Computed values

ScPt2Ag (I4/mmm), on the lattice of ScPt2Zn / DFT-r2SCAN / basal-plane resistivity due to electron-phonon scattering at 300 K 8.039 μΩ-cm / c-axis electron-phonon resistivity at 300 K 5.577 μΩ-cm / electron-phonon mass enhancement parameter λ 0.151 / electron mean free path at 300 K 22.79 nm
Ir2Ru (P-3m1, No. 164) / DFT-PBEsol / basal-plane resistivity due to electron-phonon scattering at 300 K 5.954 μΩ-cm / c-axis electron-phonon resistivity at 300 K 7.907 μΩ-cm / electron-phonon mass enhancement parameter λ 0.493 / electron mean free path at 300 K 6.965 nm
Ba2Au (R-3m), on the lattice of Ba2Pt / DFT-r2SCAN / basal-plane resistivity due to electron-phonon scattering at 300 K 78.37 μΩ-cm / c-axis electron-phonon resistivity at 300 K 46.31 μΩ-cm / electron-phonon mass enhancement parameter λ 0.488 / electron mean free path at 300 K 3.817 nm
ZrV4Mo3 (P4/mmm) / DFT-r2SCAN (remark: doubtful) / basal-plane resistivity due to electron-phonon scattering at 300 K 32.93 μΩ-cm / c-axis electron-phonon resistivity at 300 K 35.12 μΩ-cm / electron-phonon mass enhancement parameter λ 1.312 / electron mean free path at 300 K 2.141 nm
Al3AuCa3Si2 (P-62m, No. 189) / DFT-PBEsol (remark: doubtful) / basal-plane resistivity due to electron-phonon scattering at 300 K 76.52 μΩ-cm / c-axis electron-phonon resistivity at 300 K 77.04 μΩ-cm / electron-phonon mass enhancement parameter λ 0.279 / electron mean free path at 300 K 18.46 nm
RhPd3 (I4/mmm), on the lattice of RhCu3 / DFT-PBEsol / basal-plane resistivity due to electron-phonon scattering at 300 K 6.169 μΩ-cm / c-axis electron-phonon resistivity at 300 K 8.966 μΩ-cm / electron-phonon mass enhancement parameter λ 0.310 / electron mean free path at 300 K 7.773 nm
ZnCaGe (P6_3/mmc, No. 194), lattice parameters set to CaZnSi values / DFT-PBEsol (remark: doubtful) / basal-plane resistivity due to electron-phonon scattering at 300 K 66.15 μΩ-cm / c-axis electron-phonon resistivity at 300 K 126.1 μΩ-cm / electron-phonon mass enhancement parameter λ 0.229 / electron mean free path at 300 K 16.11 nm
Al3NiRu2 (P4/mmm, No. 123) / DFT-r2SCAN / basal-plane resistivity due to electron-phonon scattering at 300 K 8.529 μΩ-cm / c-axis electron-phonon resistivity at 300 K 13.92 μΩ-cm / electron-phonon mass enhancement parameter λ 0.257 / electron mean free path at 300 K 11.84 nm
ZnPt3 (I4/mmm, No. 139) / DFT-PBEsol / basal-plane resistivity due to electron-phonon scattering at 300 K 32.05 μΩ-cm / c-axis electron-phonon resistivity at 300 K 38.66 μΩ-cm / electron-phonon mass enhancement parameter λ 0.542 / electron mean free path at 300 K 3.588 nm
Sc2S (P6_3mc, No. 186) / DFT-r2SCAN (remark: doubtful) / basal-plane resistivity due to electron-phonon scattering at 300 K 174.5 μΩ-cm / c-axis electron-phonon resistivity at 300 K 140.9 μΩ-cm / electron-phonon mass enhancement parameter λ 0.909 / electron mean free path at 300 K 2.524 nm
RuIr5 (P4/mmm, No. 123) / DFT-PBEsol / basal-plane resistivity due to electron-phonon scattering at 300 K 5.402 μΩ-cm / c-axis electron-phonon resistivity at 300 K 6.629 μΩ-cm / electron-phonon mass enhancement parameter λ 0.420 / electron mean free path at 300 K 7.942 nm
Ga5RuHf (P4/mmm, No. 123) / DFT-r2SCAN / basal-plane resistivity due to electron-phonon scattering at 300 K 21.53 μΩ-cm / c-axis electron-phonon resistivity at 300 K 31.41 μΩ-cm / electron-phonon mass enhancement parameter λ 0.582 / electron mean free path at 300 K 5.461 nm